Computed values

tetragonal Rb2TlZrOF5 in I4mm, tetragonal
functional: r2SCAN with spin–orbit coupling
valence spin splitting: 0.00 meV
conduction spin splitting: 37 meV
conduction spin splitting coefficient α: 0.25 eV Å

orthorhombic TaWIr2 in Pmma, orthorhombic
functional: r2SCAN meta-GGA
unscreened plasma energy of free electrons: 6.24 eV
least unscreened plasma energy over polarisations: 5.69 eV
lowest plasmon: 14.07 eV
sunlight absorbed by an opaque piece: 41 %
daylight through a 10 nm film: 18 %
width of hyperbolic range: 0.00 eV

Mn2F7 in C2/m
functional: HSE06 hybrid DFT
calculated least direct gap: 2.11 eV

trigonal CaVAsO6 in P-31c, trigonal
functional: r2SCAN shifted to the HSE06 gap
refractive index at long wavelengths: 2.16
electronic permittivity: 4.66
refractive index at 589 nm: 2.27
birefringence at long wavelengths: 0.182
birefringence at 589 nm: 0.213
Abbe number: 13

tetragonal VNi4Pt4 in I4/mmm, tetragonal
functional: r2SCAN meta-GGA
net moment: 0.28 μB/atom

orthorhombic Sr3(BO3)2 in Pnnm, orthorhombic
functional: r2SCAN meta-GGA
shear modulus: 34.3 GPa
Young's modulus: 90.8 GPa
Poisson ratio: 0.32
density: 3.95 g/cm³
hydrostatic bulk modulus: 84.6 GPa
universal anisotropy index: 0.72

tetragonal NbGaSb in P4/nmm, tetragonal
functional: r2SCAN meta-GGA
reflectance (450 nm): 48 %
reflectance (550 nm): 41 %
reflectance (633 nm): 39 %
reflectance (650 nm): 40 %

tetragonal Ta3VMo2 in P4/mmm, tetragonal
functional: r2SCAN meta-GGA
permittivity at 633 nm (ε1): -0.88
permittivity at 633 nm (ε2): 18

monoclinic Mo2Co3Rh3 in Pm, monoclinic
functional: r2SCAN meta-GGA
resistivity times mean free path along worst axis: 25.1 ×10⁻¹⁶ Ω m²

orthorhombic CaScPt2Ga4 in Amm2, orthorhombic
functional: r2SCAN meta-GGA
electrons per atom (filled shells, Ga 4p): 2.4
band centre from the Fermi level (filled shells, Ga 4p): -3.23 eV

hexagonal Ta2CAs in P6_3/mmc, hexagonal
functional: r2SCAN meta-GGA
reflectance (450 nm): 46 %
reflectance (550 nm): 53 %
reflectance (633 nm): 54 %
reflectance (650 nm): 54 %

hexagonal Th2Mn12P7 in P-6, hexagonal
functional: r2SCAN meta-GGA
states at Fermi level with spin-orbit coupling: 0.52 per eV per atom

hexagonal ordered Hf0.5Ti0.5B2 in P6/mmm, hexagonal
functional: r2SCAN meta-GGA
resistivity times mean free path along worst axis: 28.9 ×10⁻¹⁶ Ω m²

Gd2Fe12P7 in Pm
functional: r2SCAN meta-GGA
mean Bader basin volume (Gd): 15.2 Å³
mean Bader basin volume (Fe): 10.8 Å³
mean Bader basin volume (P): 16.0 Å³

La3RuTl in P63/m
functional: r2SCAN meta-GGA
states at the Fermi level: 0.37 per eV per atom

Sc4AsSe2 in Cmcm
functional: r2SCAN meta-GGA
absorption of a small sphere in water (400 to 700 nm): 24 μm²/μm³
absorption of a small sphere in water (700 to 1350 nm): 9.3 μm²/μm³

Sc2Ru3Zn in R-3m
functional: r2SCAN meta-GGA
quadrupole coupling size (Ru): 54.3 MHz
highest NQR line (Ru): 15.0 MHz
field gradient Vzz (Zn): -6.39 ×10²¹ V/m²
field gradient's asymmetry (Zn): 0.00
quadrupole coupling size (Zn): 18.8 MHz
highest NQR line (Zn): 5.65 MHz

ZrMnGa2 in P4/mmm
functional: r2SCAN meta-GGA
mean Bader charge (Zr): 1.21 e
mean Bader charge (Mn): 0.17 e
mean Bader charge (Ga): -0.69 e

monoclinic K2Cu5(OH)4Cl8·2H2O in Pc, monoclinic
functional: HSE06 hybrid DFT
calculated band gap: 2.99 eV

monoclinic Sr2InUO6 in P2_1/c, monoclinic
functional: r2SCAN+U
net moment: 0.00 μB/atom

Mg5NiAg in P4/mmm
functional: r2SCAN meta-GGA
wavelength (dip in reflectance): 740 nm
reflectance (dip in reflectance): 68 %

Cr2Ru2N in R-3m
functional: r2SCAN meta-GGA
remark: metallic, and in good metals electrons carry most of the heat
bulk over shear modulus: 1.42
longitudinal sound speed: 6.90 km/s
transverse sound speed: 4.16 km/s
mean sound speed: 4.60 km/s
Debye temperature: 611 K
minimum lattice thermal conductivity: 1.7 W/(m K)

Zn3In2Te6 in R3
functional: r2SCAN+rVV10
distance to the next valence band: 0.00 eV

rhombohedral Bi2CoAlO6 in R3, rhombohedral
functional: r2SCAN+U
nearest neighbours (Al–O): 1.88 Å
nearest neighbours (Co–O): 1.92 Å
nearest neighbours (Bi–O): 2.31 Å

tetragonal Cu2MgSnTe4 in I-42m, tetragonal
functional: HSE06 hybrid DFT
calculated least direct gap: 0.93 eV
calculated band gap with spin-orbit coupling: 0.71 eV
calculated least direct gap with spin-orbit coupling: 0.71 eV

orthorhombic PdPt3Si2 in Pmc2_1, orthorhombic
functional: r2SCAN meta-GGA
unscreened plasma energy of free electrons: 3.32 eV
least unscreened plasma energy over polarisations: 2.54 eV
lowest plasmon: 21.62 eV
sunlight absorbed by an opaque piece: 45 %
daylight through a 10 nm film: 22 %
width of hyperbolic range: 0.00 eV

HfTe2S6 in C2/m
functional: r2SCAN+rVV10
hole density of states mass: 0.98 m_e
effective density of valence states at 300 K: 2.4e+19 per cm³
distance to the next valence band: 0.56 eV

Na4SnO4 in P-1
functional: r2SCAN meta-GGA
r2SCAN gap without the coupling: 2.75 eV

rhombohedral BaNiF6 in R-3m, rhombohedral
functional: r2SCAN+U
distance to the next valence band: 0.26 eV

tetragonal Y2Rh4ZnGa3 in P-4m2, tetragonal
functional: r2SCAN meta-GGA
interband ε2 (0.5 eV): 55
interband ε2 (0.75 eV): 49
interband ε2 (1 eV): 39
interband ε2 (1.25 eV): 34
interband ε2 (1.5 eV): 29
interband ε2 (2 eV): 17

monoclinic MgIn2Ga3 in C2/c, monoclinic
functional: r2SCAN meta-GGA
volume: 21.2 Å³/atom

rhombohedral BaPuF6 in R-3m, rhombohedral
functional: r2SCAN+U
electrons per atom (filled shells, Ba 5p): 5.9
band centre from the valence band top (filled shells, Ba 5p): -10.06 eV
electrons per atom (filled shells, Pu 6d): 1.1
band centre from the valence band top (filled shells, Pu 6d): -3.53 eV
electrons per atom (filled shells, Pu 5f): 4.6
band centre from the valence band top (filled shells, Pu 5f): -1.19 eV